Calculated properties

Formula & Symmetry & Case & Theory & Remark & Result \\
\hline
HfTiGe & No. 157 & neutral titanium-site vacancy, periodic cell with 27 atoms & DFT-r2SCAN & - & density of states within about 0.4 eV of the Fermi level 0.711 states/eV per atom \\
CaMgS$_{2}$ & - & (001)-oriented film, thickness ≈ 8 Å, indices referred to the ordered cell & DFT-r2SCAN & - & calculated smallest direct gap 3.764 eV \\
Sc$_{4}$Rh$_{2}$CoPd & No. 166 & - & PET-OMat-S (machine-learned potential) & - & energy of formation -0.80 eV per atom \\
YCu$_{3}$P$_{2}$ & No. 164 & - & DFT-PBEsol & - & density of states within about 0.2 eV of the Fermi level 0.088 states/eV per atom \\
Cd$_{4}$HgZnSe$_{6}$ & No. 156 & neutral cadmium on the mercury site, 48-atom cell, μ$_{i}$ = μ$_{i}$(pure element) & DFT-PBEsol & - & defect formation energy -0.75 eV \\
K$_{4}$LiAg$_{3}$Se$_{4}$ & No. 121 & - & DFT-PBEsol & doubtful & hole mass (harmonic mean over directions) 0.409 m_e \\
Mg3VRh4 & P4/mmm & (110) surface, 10.8 Å film & DFT (LDA) & - & work function 4.33 eV \\
Ba$_{2}$Rh & No. 136 & neutral oxygen interstitial, periodic cell with 24 atoms & DFT-PBEsol & - & density of states within about 0.4 eV of the Fermi level 0.712 states/eV per atom \\
Pb$_{3}$CdSeTe$_{3}$ & No. 8 & - & DFT-PBEsol & doubtful & hole mass (harmonic mean over directions) 0.184 m_e \\
(0 1 0) AgCu$_{5}$ surface & No. 65 & d$_{slab}$ = 10.9 Å & BEEF-vdW & - & work function 4.71 eV \\
Cu3P2O8 & R3 & Sn substituting for P (site 1 of 2), 1 in 4 & DFT-r2SCAN & not the ground state; doubtful & net spin moment of the cell 5 μB \\
B2 NiMn & - & arsenic substituting for manganese, 1-in-16 replacement & DFT-r2SCAN & - & substitution energy 0.75 eV \\